First-principles data

| crystal | case | theory | remark | result |
|---|---|---|---|---|
| aqueous-phase Si–Cl bond cleavage by H2O in a Si(SiH$_{3}$)$_{3}$–Cl cluster representing silicon after halogen etching | no additional explicit H2O molecules, 1 mol/L etchant, direct route without an adduct | PBE0-D3(BJ)/SMD//B3LYP-D4 | this method missed its lab check | Gibbs energy of the reactant complex relative to the separated reactants (25 °C) 17.7 kJ/mol; Gibbs energy of the transition state relative to the separated reactants (Si-O forms, Si-Cl breaks and H transfer, 25 °C) 107.0 kJ/mol; Gibbs energy of the product complex relative to the separated reactants (25 °C) 34.7 kJ/mol |
| oxidation of the In–As bond in the InAs cluster model In(OH)$_{2}$(H$_{2}$O)-AsH$_{2}$ by H$_{2}$O$_{2}$ in aqueous solution | +1 explicit H2O, [etchant] = 1 M, multi-step oxidation mechanism | ωB97M-V/C-PCM//B3LYP-D4 | this method missed its lab check; includes the metal's uptake of water; the metal may hold too few waters | Gibbs energy of the reactant complex relative to the separated reactants (25 °C) -10.7 kJ/mol; Gibbs energy of the first intermediate relative to the separated reactants (with the bond whole and no new group other than water on the metal after the oxidant has split, 25 °C) -227.6 kJ/mol; Gibbs energy of the second transition state relative to the separated reactants (In-O forms, 25 °C) -217.8 kJ/mol; Gibbs energy of the second intermediate relative to the separated reactants (with the bond whole and a new group other than water on the metal after the oxidant has split, 25 °C) -224.7 kJ/mol; Gibbs energy of the third transition state relative to the separated reactants (In-As breaks, 25 °C) -237.7 kJ/mol; Gibbs energy of the product complex relative to the separated reactants (25 °C) -266.4 kJ/mol |
| oxidation of the Si–Ge bond in the SiGe cluster model SiF$_{3}$-Ge(GeH$_{3}$)$_{3}$ by H$_{2}$O$_{2}$ in aqueous solution | stepwise oxidation mechanism, 3 additional explicit waters, etchant concentration 1 mol/L | ωB97M-V/C-PCM//B3LYP-D4 | this method missed its lab check | Gibbs energy of the reactant complex relative to the separated reactants (25 °C) 28.3 kJ/mol; Gibbs energy of the first transition state relative to the separated reactants (Si-O forms and H transfer, 25 °C) 38.2 kJ/mol; Gibbs energy of the intermediate relative to the separated reactants (adduct, 25 °C) 49.2 kJ/mol; Gibbs energy of the second transition state relative to the separated reactants (Ge-O forms, Si-Ge breaks, O-O breaks and H transfer, 25 °C) 73.3 kJ/mol; Gibbs energy of the product complex relative to the separated reactants (25 °C) -417.9 kJ/mol |
| wet-etch cleavage of the B–N linkage in B(NH$_{2}$)$_{2}$–NHB(NH$_{2}$)$_{2}$ by HF in aqueous solution, a cluster model for boron nitride | 3 additional explicit water molecules, 1 M etchant, associative mechanism | ωB97M-V/SMD//B3LYP-D4 | this method missed its lab check | Gibbs energy of the reactant complex relative to the separated reactants (25 °C) 7.9 kJ/mol; Gibbs energy of the first transition state relative to the separated reactants (B-F forms, 25 °C) 35.2 kJ/mol; Gibbs energy of the first intermediate relative to the separated reactants (adduct, 25 °C) -11.4 kJ/mol; Gibbs energy of the second intermediate relative to the separated reactants (adduct, 25 °C) 29.7 kJ/mol; Gibbs energy of the third intermediate relative to the separated reactants (adduct, 25 °C) 10.3 kJ/mol; Gibbs energy of the fourth transition state relative to the separated reactants (B-N breaks, 25 °C) 27.4 kJ/mol |